Simulation summary

Compound; System; Functional; Effective coordination number of hydrogen; Mean bond length of hydrogen atoms [angstrom]
antipolar orthorhombic (Pbca) HfO2 with N on 3.12% of the anion sites and H on 3.12% of the anion sites; supercell of Hf₃₂O₆₀N₂H₂, σ_ij = 0 for all components; r²SCAN+rVV10; 2.9; 2.191